Calculations on the Ti_Ga defect in monoclinic Ga₂O₃ (charge 0, spin 1/2, on the Ga site with 6 O at a mean 2.00 Å, about Cs symmetry, nucleus: Ga with 4 O at 1.83 to 1.87 Å, 3.32 Å from the atom with the most spin) with PBEsol on HSE06 geometries (remark: the isotropic part lacks core polarization) yield a Fermi contact term for ⁶⁹Ga of 41.9 MHz and a Ga-69 dipolar hyperfine constant A_dip (A∥ = A_iso + 2A_dip) of 0.51 MHz. With hybrid DFT (HSE06), we obtain for Ca_Ga–S_N in wurtzite GaN (P6₃mc, hexagonal) (charge +1, spin 1/2, about Cs symmetry, nucleus: Ga with 4 N at 1.93 to 1.95 Å, 4.64 Å from the atom with the most spin, mean of 2 alike) (remark: the isotropic part lacks core polarization) a Fermi contact term for ⁶⁹Ga of -5.17 MHz and a Ga-69 dipolar hyperfine constant A_dip (A∥ = A_iso + 2A_dip) of 3.12 MHz.